Calculated properties

According to r²SCAN+rVV10, a single adatom of Co on Cu(111) with one quarter of its top-layer sites taken by Zr (remark: not checked against measurements; the adatom is metastable, as it's lower once it enters or rearranges the surface; a lower route may have been missed; functionals disagree on its spin; the added element's arrangement is assumed) has an adatom migration barrier for hopping in the most favorable direction of 0.547 eV and an exchange-mechanism migration barrier of the adatom at the surface of 0.698 eV. At the harmonic transition-state theory on r²SCAN+rVV10//rev-vdW-DF2 level, the reaction Ir(C2H4)2(Cp)* + O* → Ir(cyclo[CCHCHCHCH])(C2H4)2* + OH* on Ir(100) (remark: the same calculation in rev-vdW-DF2 missed its lab check on barriers; an adsorbate's ring lies on the surface, and has nearly left its metal; DFT didn't follow the whole path) shows a log10(k_rev/s⁻¹) at 300 °C, per site at unit coverages of -21.1. At the r²SCAN level, the 23 O atoms (those within 4 Å of the defect) at an O vacancy with one H 4.1 Å away (charge -1; as H on metal; the missing O was bonded to 3 In and 1 Ga; the metals nearest to the vacant site are In at 1.6 Å, In at 1.7 Å, In at 2.5 Å, In at 3.3 Å and In at 3.4 Å) in amorphous In-Ga-Zn oxide (In:Ga:Zn = 4:1:1) (remark: not checked against measurements; a learned potential made the glass; it may ionize in a larger cell; metals trap two of the electrons, and in HSE06 such forms are almost never as stable as charge +1; without the cell's charged background, about 0.2 eV higher per unit of positive charge) shows an average initial-state O 1s BE shift vs. the same atoms in the defect-free cell of -0.18 eV. At the optB88-vdW//rev-vdW-DF2 level, the reaction Al(CH3CH(CH2)CH3)3* + Ni(tmeda)Cl2* → Al(CH3CH(CH2)CH3)3Cl* + Ni(tmeda)Cl* on Al-terminated Ni2Al3(10-11) (tmeda: tetramethylethylenediamine) (remark: this method puts whole depositions too far uphill) shows a reaction energy relative to isolated adsorbed species, without coadsorbate interactions of -0.50 eV. According to LAK on r²SCAN geometries, InAs (F-43m) with Y replacing 1.56% of the In atoms (2.8×10²⁰ cm⁻³) (non-SOC calculation, ordered array of charge-neutral dopants, undoped r2SCAN+rVV10 cell parameters) (remark: not checked against measurements) has a number of mobile carriers per dopant in the bands of the host of 0.00. According to HSE06, Ge on Si's site next to vanadium (V, which isn't a vacancy) on Si's site in 4H-SiC (P63mc) (4H polytype, charge 0, spin 1/2, on the hexagonal site of Si and the quasi-cubic site of Si, about Cs symmetry, nucleus: Si with 4 C at 1.86 to 1.89 Å, 3.13 Å from the atom with the most spin, mean of 2 alike) has a Voronoi atomic spin population ρ of 0.008 electrons, an integrated s spin density inside the atomic PAW sphere of 0.003 electrons and a PAW-sphere p spin population of the atom of 0.004 electrons. At the r²SCAN on HSE06 geometries level, Sb on Ga's site in beta-Ga2O3 (C2/m) (charge +1, spin 1/2, on the Ga site with 6 O at a mean 2.00 Å, about Cs symmetry) (remark: this charge is never the stable one) shows a sum of Ga atomic spin populations of 0.09 electrons, a sum of O atomic spin populations of 0.66 electrons and a sum of Sb atomic spin populations of 0.26 electrons. According to r²SCAN+rVV10, wurtzite Al0.67Sc0.33N in which Si replaces 8.33% of the cations and C replaces 8.33% of the anions (fully relaxed Al28Sc16Si4C4N44 supercell, one special quasi-random structure) has a mean bond length of silicon atoms of 1.820 angstrom.